According to r2SCAN+U, Fe3NbV2(PO4)6 (R3) has a computed band gap of 0.80 eV.

According to HSE, Cs2SiBrCl5 (I4mm) has a computed band gap of 3.99 eV.